SCAN predicts that TeCrO6 (Amm2) (remark: doubtful: it includes the strain energy of another functional's geometry) has a formation energy of -1.17 eV per atom.
r2SCAN gives Ru2CuAg (Pmmm) a formation energy of 0.55 eV per atom.
optB88-vdW predicts that ordered W0.5Mo0.5Te2 (P-6m2) has a formation energy of -0.08 eV per atom.
PET-OMat-S (machine-learned potential) predicts that ScYBN3 (Imm2) has a formation energy of -0.84 eV per atom.
PBE predicts that Sn3HfS4O4 (Cmmm) has a formation energy of -1.12 eV per atom.
PW91 predicts that CdNiS2 (R3m) (remark: doubtful: it includes the strain energy of another functional's geometry) has a formation energy of -0.35 eV per atom.
LDA predicts that ZrPtSi (F-43m) has a formation energy of -1.07 eV per atom.
PBE+U gives BiCo4SrO7 (Cmc2_1) a formation energy of -1.63 eV per atom.